Computed values

compound  space group  method  remark  hole mass (harmonic mean over directions) [m_e]
Zn3Cd3B2P2O14  P1  r²SCAN  doubtful  3.113